Computed values

compound & space group & system & measured & theory & ΔH$_f$ [eV atom⁻¹] \\
\hline
Mo$_x$W$_{1-x}$S$_2$ (x = 0.744) & No. 160 & randomly mixed alloy & - & r2SCAN+rVV10 & -0.97 \\
Te$_{1-x}$S$_x$ (x = 0.253) & No. 152 & randomly mixed alloy & - & r2SCAN+rVV10 & 0.05 \\
Sc5AsSe4 & Immm & - & - & r²SCAN & -1.79 \\
Sn$_x$Mo$_{1-x}$S$_2$ (x = 0.857) & No. 164 & randomly mixed alloy & - & r2SCAN+rVV10 & -0.53 \\
rhombohedral NiFe(PO$_4$)$_2$ & No. 146 & - & - & r²SCAN & -1.90 \\
Bi1.917Ru0.083Te3 & R-3m & random alloy & - & r2SCAN+rVV10 & -0.25 \\
Zr$_5$Ge$_{1.5}$Ir$_{1.5}$ & No. 193 & randomly mixed alloy & - & r²SCAN & -0.78 \\
Ni3S4 & Fd-3m & - & formation enthalpy -301.2 kJ/mol, or -0.446 eV/atom (298 K) & r²SCAN & -0.48 \\
monoclinic tritin tetroxide (Sn$_3$O$_4$) & No. 14 & - & - & r2SCAN+rVV10 & -1.65 \\
Co$_2$Fe$_{0.5}$Mn$_{0.5}$Al & No. 225 & randomly mixed alloy & - & r²SCAN & -0.38 \\
EuCuGa3 & I4mm & - & - & r²SCAN & -0.49 \\
monoclinic copper(II) orthovanadate (Cu$_3$V$_2$O$_8$) & No. 14 & - & - & r²SCAN & -1.71 \\
Au(Al$_{1-x}$In$_x$)$_2$ (x = 0.262) & No. 225 & randomly mixed alloy & - & r²SCAN & -0.39 \\
clinopyroxene CaZnGe$_2$O$_6$ & No. 15 & - & - & r²SCAN & -2.15 \\
ScS$_{1-x}$P$_x$ (x = 0.767) & No. 225 & randomly mixed alloy & - & r²SCAN & -1.84 \\
Ga$_x$In$_{1-x}$Sb (x = 0.378) & No. 216 & randomly mixed alloy & - & r2SCAN+rVV10 & -0.19 \\